* beta-cristobalite-type GeO2 (#122), (001) biaxial strain, ε_∥ = +3%, ε_⊥ = 0: HSE computed band gap 5.67 eV [measured: unstrained GeO2 (rutile, P42/mnm): band gap = 4.68 eV]
* K3AlGa2Sb3H3 (Cm): GGA-PBEsol (remark: doubtful) hole mass (harmonic mean over directions) 0.178 m_e
* HfNb2 (P-6m2): rev-vdW-DF2 lowest optical phonon at the zone centre (negative if imaginary) -95.22 cm⁻¹
* ordered Cs0.5Rb0.5AuIF2 (#8): GGA-PBEsol shear modulus (Hill average) 2.48 GPa, Young's modulus (Hill average) 6.63 GPa, Poisson's ratio (Hill average) 0.336, longitudinal speed of sound in a polycrystal 1.382 km/s, transverse speed of sound in a polycrystal 0.687 km/s, elastic Debye temperature 74.06 K
* Cd2SeTe (P3m1): MACE-MPA-0 (machine-learned potential) lowest optical phonon at the zone centre (negative if imaginary) 23.58 cm⁻¹
* CoNi3Ga4Ge4 (I-42m), -3.6% uniaxial strain along [110], other dimensions held: GGA-PBEsol lowest optical phonon at the zone centre (negative if imaginary) 91.26 cm⁻¹
* NiGa2Se4 (P-42m): PET-OMat-S (machine-learned potential) elastic constant C44 18.34 GPa, Poisson's ratio (Hill average) 0.318, longitudinal speed of sound in a polycrystal 3.448 km/s, transverse speed of sound in a polycrystal 1.783 km/s, elastic Debye temperature 206.2 K
* SrMgZn2F8 (#65): PET-MAD-S 1.6 (machine-learned potential) volume 13.0 Å³/atom